potassium pentafluorobismuthate(III) (K2BiF5) [Pnma] | r2SCAN shifted to the HSE06 gap | refractive index at long wavelengths: 1.56 | electronic permittivity: 2.44 | refractive index at 589 nm: 1.58 | birefringence at long wavelengths: 0.016 | birefringence at 589 nm: 0.017 | Abbe number: 48
WCsSbO6 [Ima2] | r2SCAN shifted to the HSE06 gap | refractive index at long wavelengths: 1.99 | electronic permittivity: 3.96 | refractive index at 589 nm: 2.04 | birefringence at long wavelengths: 0.036 | birefringence at 589 nm: 0.046 | Abbe number: 25
Cs2Ag2PuSe4 [C2/m] | r2SCAN+rVV10 shifted to the HSE06 gap | refractive index at long wavelengths: 2.71 | electronic permittivity: 7.34 | refractive index at 589 nm: 2.46 | birefringence at long wavelengths: 0.563 | birefringence at 589 nm: 0.190 | onset of direct absorption at 1 per μm: 1.14 eV
In2Te5(I) [Cc] | r2SCAN+rVV10 shifted to the HSE06 gap | refractive index at long wavelengths: 3.50 | electronic permittivity: 12.3 | refractive index at 589 nm: 4.97 | birefringence at long wavelengths: 0.684 | birefringence at 589 nm: 2.082 | onset of direct absorption at 1 per μm: 1.69 eV
C12H19NO4 [P21] | r2SCAN+rVV10 shifted to the HSE06 gap | refractive index at long wavelengths: 1.66 | electronic permittivity: 2.76 | refractive index at 589 nm: 1.69 | birefringence at long wavelengths: 0.136 | birefringence at 589 nm: 0.152 | Abbe number: 36
NiFrBr3 [P63/mmc] | r2SCAN+U+rVV10 shifted to the HSE06 gap | refractive index at long wavelengths: 1.90 | electronic permittivity: 3.61 | refractive index at 589 nm: 1.95 | birefringence at long wavelengths: 0.030 | birefringence at 589 nm: 0.035 | Abbe number: 24
TaCu2AgS4 [I-42m] | r2SCAN shifted to the HSE06 gap | refractive index at long wavelengths: 2.93 | electronic permittivity: 8.61 | refractive index at 589 nm: 3.54 | birefringence at long wavelengths: 0.154 | birefringence at 589 nm: 0.503 | onset of direct absorption at 1 per μm: 1.83 eV
RhIrBr6 [C2] | r2SCAN+rVV10 shifted to the HSE06 gap | refractive index at long wavelengths: 2.45 | electronic permittivity: 6.00 | refractive index at 589 nm: 2.71 | birefringence at long wavelengths: 0.194 | birefringence at 589 nm: 0.274 | onset of direct absorption at 1 per μm: 2.46 eV
Na4Y3BiS8 [R-3m] | r2SCAN shifted to the HSE06 gap | refractive index at long wavelengths: 2.35 | electronic permittivity: 5.51 | refractive index at 589 nm: 2.48 | birefringence at long wavelengths: 0.144 | birefringence at 589 nm: 0.183 | Abbe number: 13
Ca4Ag3RbF12 [Im-3] | r2SCAN shifted to the HSE06 gap | refractive index at long wavelengths: 1.52 | electronic permittivity: 2.32 | refractive index at 589 nm: 1.53 | Abbe number: 67 | onset of direct absorption at 1 per μm: 5.33 eV | calculated onset above band gap: 0.93 eV
KGdMnSe3 [Cmcm] | r2SCAN+rVV10 shifted to the HSE06 gap | refractive index at long wavelengths: 2.30 | electronic permittivity: 5.31 | refractive index at 589 nm: 2.46 | birefringence at long wavelengths: 0.183 | birefringence at 589 nm: 0.259 | Abbe number: 10
TiInRb2I6 [P-1] | r2SCAN+U+rVV10 shifted to the HSE06 gap | refractive index at long wavelengths: 2.22 | electronic permittivity: 4.92 | refractive index at 589 nm: 2.35 | birefringence at long wavelengths: 0.084 | birefringence at 589 nm: 0.571 | onset of direct absorption at 1 per μm: 1.71 eV
silicon(IV) oxide (SiO2) [I-42d] | r2SCAN shifted to the HSE06 gap | refractive index at long wavelengths: 1.45 | electronic permittivity: 2.11 | refractive index at 589 nm: 1.46 | birefringence at long wavelengths: 0.005 | birefringence at 589 nm: 0.005 | Abbe number: 90; vs experiment: SiO2 (amorphous): refractive index = 1.46 (infrared); SiO2 (phase not stated): electronic permittivity = 2.3 (from n squared); SiO2 (quartz, P3121): size of the birefringence = 0.009 (approximate value)
AcHSe [P63/mmc] | r2SCAN shifted to the HSE06 gap | refractive index at long wavelengths: 2.48 | electronic permittivity: 6.15 | refractive index at 589 nm: 2.61 | birefringence at long wavelengths: 0.016 | birefringence at 589 nm: 0.016 | Abbe number: 16
tantalum oxide trifluoride (TaOF3) [P42/mnm] | r2SCAN+rVV10 shifted to the HSE06 gap | refractive index at long wavelengths: 1.75 | electronic permittivity: 3.08 | refractive index at 589 nm: 1.78 | birefringence at long wavelengths: 0.318 | birefringence at 589 nm: 0.355 | Abbe number: 37
RbTl2CrCl6 [P21/c] | r2SCAN+U+rVV10 shifted to the HSE06 gap | refractive index at long wavelengths: 1.91 | electronic permittivity: 3.64 | refractive index at 589 nm: 1.97 | birefringence at long wavelengths: 0.021 | birefringence at 589 nm: 0.029 | Abbe number: 21
Ti2Pb2K2O7 [P-3] | r2SCAN shifted to the HSE06 gap + spin-orbit coupling | refractive index at long wavelengths: 1.94 | electronic permittivity: 3.76 | refractive index at 589 nm: 2.00 | birefringence at long wavelengths: 0.099 | birefringence at 589 nm: 0.119 | Abbe number: 21
As2Se2S [R-3m] | r2SCAN+rVV10 shifted to the HSE06 gap | refractive index at long wavelengths: 5.01 | electronic permittivity: 25.1 | refractive index at 589 nm: 6.59 | birefringence at long wavelengths: 0.717 | birefringence at 589 nm: 1.544 | onset of direct absorption at 1 per μm: 1.07 eV; vs experiment: As2Se2S (amorphous): refractive index = 2.7 (at 1550 nm)
CrSrCs2I6 [C2/m] | r2SCAN+U+rVV10 shifted to the HSE06 gap | refractive index at long wavelengths: 1.86 | electronic permittivity: 3.47 | refractive index at 589 nm: 1.92 | birefringence at long wavelengths: 0.051 | birefringence at 589 nm: 0.073 | onset of direct absorption at 1 per μm: 2.57 eV
Sr2MnSnCl8 [P2/m] | r2SCAN+U+rVV10 shifted to the HSE06 gap | refractive index at long wavelengths: 1.82 | electronic permittivity: 3.31 | refractive index at 589 nm: 1.86 | birefringence at long wavelengths: 0.077 | birefringence at 589 nm: 0.085 | Abbe number: 24
RhTaS4 [Pmn21] | r2SCAN+rVV10 shifted to the HSE06 gap | refractive index at long wavelengths: 3.47 | electronic permittivity: 12.0 | refractive index at 589 nm: 3.51 | birefringence at long wavelengths: 0.960 | birefringence at 589 nm: 0.870 | onset of direct absorption at 1 per μm: 1.06 eV
Tl2FeSnCl6 [P-1] | r2SCAN+U+rVV10 shifted to the HSE06 gap | refractive index at long wavelengths: 2.07 | electronic permittivity: 4.30 | refractive index at 589 nm: 2.16 | birefringence at long wavelengths: 0.033 | birefringence at 589 nm: 0.037 | Abbe number: 17
MoTbO4F [P21/c] | r2SCAN shifted to the HSE06 gap | refractive index at long wavelengths: 1.95 | electronic permittivity: 3.81 | refractive index at 589 nm: 1.99 | birefringence at long wavelengths: 0.065 | birefringence at 589 nm: 0.071 | Abbe number: 32
NiAsF [P21] | r2SCAN shifted to the HSE06 gap | refractive index at long wavelengths: 4.24 | electronic permittivity: 18.0 | refractive index at 589 nm: 4.66 | birefringence at long wavelengths: 1.809 | birefringence at 589 nm: 2.588 | onset of direct absorption at 1 per μm: 1.09 eV
UO2(SeO3) [P21/m] | r2SCAN+rVV10 shifted to the HSE06 gap | refractive index at long wavelengths: 1.94 | electronic permittivity: 3.75 | refractive index at 589 nm: 1.98 | birefringence at long wavelengths: 0.057 | birefringence at 589 nm: 0.065 | Abbe number: 31
HoNd2Cs3Te6 [C2/m] | r2SCAN+rVV10 shifted to the HSE06 gap | refractive index at long wavelengths: 2.48 | electronic permittivity: 6.14 | refractive index at 589 nm: 2.79 | birefringence at long wavelengths: 0.127 | birefringence at 589 nm: 0.247 | onset of direct absorption at 1 per μm: 2.66 eV
dimagnesium cobalt pentahydride (Mg2CoH5) [I4mm] | r2SCAN shifted to the HSE06 gap | refractive index at long wavelengths: 2.44 | electronic permittivity: 5.96 | refractive index at 589 nm: 2.67 | birefringence at long wavelengths: 0.303 | birefringence at 589 nm: 0.494 | onset of direct absorption at 1 per μm: 2.65 eV
V9O25P [I-4] | r2SCAN shifted to the HSE06 gap | refractive index at long wavelengths: 2.59 | electronic permittivity: 6.73 | refractive index at 589 nm: 2.90 | birefringence at long wavelengths: 0.131 | birefringence at 589 nm: 0.243 | onset of direct absorption at 1 per μm: 2.36 eV
Mg2NaRb2H7 [I4/mmm] | r2SCAN shifted to the HSE06 gap | refractive index at long wavelengths: 1.75 | electronic permittivity: 3.06 | refractive index at 589 nm: 1.80 | birefringence at long wavelengths: 0.009 | birefringence at 589 nm: 0.009 | Abbe number: 22
C15H11NS [Cmc21] | r2SCAN+rVV10 shifted to the HSE06 gap | refractive index at long wavelengths: 1.90 | electronic permittivity: 3.62 | refractive index at 589 nm: 1.98 | birefringence at long wavelengths: 0.370 | birefringence at 589 nm: 0.439 | Abbe number: 16
Ca6S5 [C2/m] | r2SCAN+rVV10 shifted to the HSE06 gap | refractive index at long wavelengths: 2.47 | electronic permittivity: 6.09 | refractive index at 589 nm: 2.37 | birefringence at long wavelengths: 0.009 | birefringence at 589 nm: 0.378 | onset of direct absorption at 1 per μm: 1.12 eV
MgBaPF [P4/nmm] | r2SCAN shifted to the HSE06 gap | refractive index at long wavelengths: 2.32 | electronic permittivity: 5.40 | refractive index at 589 nm: 2.49 | birefringence at long wavelengths: 0.069 | birefringence at 589 nm: 0.093 | onset of direct absorption at 1 per μm: 3.14 eV